Computed values

Compound, Symmetry, Theory, Result
Mn2OBr2, I-4m2, r2SCAN+U, largest atom-resolved magnetic moment 4.03 μ_B; μ_0M 0.00 T; ferromagnetic stabilization energy relative to the lowest competing magnetic order -125 meV per magnetic atom
RbMo2F6, I-4m2, r2SCAN+U, largest atom-resolved magnetic moment 2.29 μ_B; μ_0M 0.00 T; ferromagnetic stabilization energy relative to the lowest competing magnetic order -44 meV per magnetic atom
LiCoCuSi, F-43m, r2SCAN meta-GGA, largest atom-resolved magnetic moment 1.41 μ_B; μ_0M 0.00 T; magnitude of the spin polarization at the Fermi level 0.0 %; ferromagnetic stabilization energy relative to the lowest competing magnetic order -5.1 meV per magnetic atom
LiNiPd2, P2/m, r2SCAN meta-GGA, largest atom-resolved magnetic moment 0.92 μ_B; μ_0M 0.00 T; magnitude of the spin polarization at the Fermi level 0.0 %; ferromagnetic stabilization energy relative to the lowest competing magnetic order -6 meV per magnetic atom